Computed values

crystal	space group	theory	result
Ir2ZnSe4	Fd-3m	DFT-r2SCAN	ratio of bulk to shear moduli (K/G) 2.26; speed of longitudinal sound waves 4.27 km s⁻¹; shear-wave speed cs 2.25 km s⁻¹; Debye-averaged speed of sound 2.52 km s⁻¹; Debye temperature 273 K; minimum phonon thermal conductivity 0.65 W/m-K
Au6In2Si	R-3m	DFT-r2SCAN	density of states at the Fermi level 0.31 per eV per atom